Calculated properties

| compound | symmetry | case | functional | result |
|---|---|---|---|---|
| Re₃SSe₄Te | Cm | - | PBE+D3(BJ) | ρ 9.569 g/cm^3; ⟨d_NN⟩ 2.473 Å; a-axis lattice constant 12.82 Å; lattice parameter b 3.215 Å; c lattice constant 10.03 Å; cell angle beta (conventional cell) 119.7 degrees |
| Fe7Pt8Co | Cmmm | - | SevenNet-0 (machine-learned potential) | heat of formation -0.18 eV/atom |
| WTiO₄ | P-6m2 | - | vdW-DF-C09 | atomic volume 11.2 Å3/atom |
| HgZnSTe | R3m | at 8 GPa | DFT-PBE | lowest zone-centre optic mode frequency (negative when imaginary) 20.59 cm^-1 |